Calculated properties

formula & space group & system & theory & result \\
\hline
LaAuO & P4/nmm & - & HSE06 hybrid DFT & m$_{e}$* 0.19 m₀ \\
ordered Sc$_{0.5}$Ga$_{0.5}$N & P4mm & cell parameters taken from ScAlN$_{2}$ & HSE06 hybrid DFT & average nearest-neighbour interatomic distance 2.071 Å; average of the 6 shortest interatomic distances from the Ga site 2.132 Å \\